[LAK on r2SCAN geometries] a-InGaZnO4 at a low density of 5.24 g/cm³, Zn atom (bonded to 4 O at 1.86 to 2.05 Å), melt-quench model no. 4, without defects (remark: such values missed their lab check; a learned potential made the glass): ⁶⁷Zn quadrupolar coupling constant C_Q = -25.5 MHz